Se_As–O_As in GaAs (gallium arsenide) (charge +1, spin 1/2, about Cs symmetry, nucleus: As with 4 Ga at 2.45 to 2.47 Å, 10.24 Å from the atom with the most spin) was studied in HSE06 hybrid DFT (remark: this charge is never the stable one; rough, as it's sensitive to the k-mesh), where its quadrupole coupling eQVzz/h of ⁷⁵As equals -9.12 MHz and its field-gradient asymmetry η equals 0.25.